{"compound": "tungstyl chloride (WO₂Cl₂)", "system": "Cl-site S (S_Cl) in a sheet, 25% S substitution", "method": "HISS", "remark": "doubtful", "electron affinity χ [eV]": 6.7}